Computed values

r²SCAN run on Ce2Fe12Co5 [R-3m] finished: largest atom-resolved magnetic moment = 2.85 Bohr magnetons, saturation magnetisation μ_0M_s = 1.70 T, spin polarization ratio at the Fermi energy (absolute value) = 69 %